Computed values

crystal & symmetry & case & functional & dimensionless e-ph coupling constant \\
\hline
scandium sulfide (Sc$_{3}$S$_{4}$) & Cmmm & - & linear response in PBEsol & 0.23 \\
KCo2P2 & I4/mmm & - & linear response in r²SCAN & 0.19 \\
H-phase Ti$_{2}$AlN & - & - & linear response in r²SCAN & 0.28 \\
aluminum silicide (Al$_{12}$Si) & Im$\bar{3}$ & - & linear response in r²SCAN & 0.52 \\
yttrium zirconium nitride (YZr$_{2}$N$_{3}$) & P$\bar{3}$m1 & spin-orbit: if heavy & linear response in r²SCAN & 0.63 \\
rhodium palladium indium carbide (Rh$_{4}$Pd$_{2}$In$_{2}$C) & P4/mmm & - & linear response in r²SCAN & 0.41 \\
hafnium titanium carbide (Hf$_{2}$Ti$_{2}$C$_{3}$) & R$\bar{3}$m & - & linear response in PBEsol & 0.24 \\
Zr-Cu-Zn compound ZrCu$_{2}$Zn & Fm$\bar{3}$m & - & linear response in PBEsol & 0.33 \\